First-principles data

formula; space group; case; theory; remark; heat of formation [eV/atom]
InBPAs; P3m1, no. 156; -; GGA-PBE; -; 0.14
WSTe; R3m; -; PET-OMAD-S (machine-learned potential); doubtful: it includes the strain energy of another functional's geometry; -0.42
SnV3S8; -; ultrathin sheet; SevenNet-l3i5 (machine-learned potential); -; -0.66
Eu6Mg23C; Fm-3m, no. 225; -; PBE+U; -; -0.03
RuIr2Ni3Si3; Amm2; -; RPBE; doubtful: it includes the strain energy of another functional's geometry; -0.46
Si3CO8; C2, no. 5; -; r2SCAN meta-GGA; -; -2.46
ordered Hf0.5Zr0.5N; P-6m2, no. 187; -; GGA-PBE; -; -1.72
ordered Nb0.5Ta0.5C; P4/mmm, no. 123; -; GGA-PBE; -; -0.64